Simulation summary

r²SCAN, from the Fermi surface gives FeIr3 in I4/mmm, no. 139 a mean plasma frequency of 5.37 eV. r²SCAN+rVV10, from the Fermi surface predicts that PtCu2Au7AlO2 in P3m1, no. 156 has a mean plasma frequency of 5.90 eV. r²SCAN, from the Fermi surface predicts that SrCuPF in P4/nmm has a mean plasma frequency of 3.56 eV. r²SCAN+rVV10, from the Fermi surface gives Ac4SbTe7 in P-4m2, no. 115 a mean plasma frequency of 4.63 eV. PBEsol, from the Fermi surface predicts that Y3PtCd5 in P-6, no. 174 has a mean plasma frequency of 3.26 eV. r²SCAN+rVV10, from the Fermi surface predicts that Ba2GeS in Pnma has a mean plasma frequency of 0.77 eV. r²SCAN, from the Fermi surface gives LiIrGa2 in Fm-3m a mean plasma frequency of 7.59 eV. r²SCAN+rVV10, from the Fermi surface gives La3Cu4P4O2 in I4/mmm, no. 139 a mean plasma frequency of 2.71 eV. r²SCAN+rVV10, from the Fermi surface predicts that ScTa2C2N in P4/nmm has a mean plasma frequency of 6.24 eV. r²SCAN+rVV10, from the Fermi surface gives AcRh3Ga2 in P6/mmm, no. 191 a mean plasma frequency of 5.43 eV. r²SCAN, from the Fermi surface gives hafnium indium carbide MAX phase a mean plasma frequency of 4.21 eV. r²SCAN+rVV10, from the Fermi surface gives Y4IrI5 in C2/m, no. 12 a mean plasma frequency of 1.14 eV. r²SCAN, from the Fermi surface predicts that Cs2Au2Cd in Immm, no. 71 has a mean plasma frequency of 3.98 eV. r²SCAN, from the Fermi surface predicts that NaTcO3 in Pm-3m, no. 221 has a mean plasma frequency of 4.34 eV. r²SCAN, from the Fermi surface predicts that ScFeGa4Si in P4/mmm, no. 123 has a mean plasma frequency of 3.81 eV. r²SCAN, from the Fermi surface predicts that Ta5Ge3 in I4/mcm, no. 140 has a mean plasma frequency of 4.01 eV.